| Crystal | Symmetry | Case | Method | Computed electronic band gap [eV] |
|---|---|---|---|---|
| MgY2GeS6 | P-6m2 | at 8 GPa | GGA-PBE | 0.00 |